DFT results

compound & symmetry & case & method & remark & result \\
\hline
Sb3Ga2P2As3 & Cm & - & SevenNet-0 (machine-learned potential) & doubtful: it relaxed to a cell whose proportions differ from the given one's by over 8% & ΔEf 0.0 eV atom⁻¹ \\
ZrSn2S4Se2 & #8 & +2.4% uniaxial strain along [010] & LDA & - & CBM effective mass 0.74 m₀ \\
CaPd4O8 & #166 & +3% biaxial strain in the (0001) plane & LDA & doubtful: the average over energy may be far from the value at the Fermi level itself, and can even change the other way & average DOS within approximately ±0.4 eV of the Fermi level 0.714 states/eV per atom \\
anti-CdI2-type Ti2O & - & +4.5% shear strain between [0001] and [1-100] & GFN1-xTB (tight binding) & - & average DOS within approximately ±0.2 eV of the Fermi level 2.298 states/eV per atom; ⟨vF⟩ 0.786 10⁵ m/s; strain energy per atom 5.923 meV/atom; shearing stress 3.360 GPa \\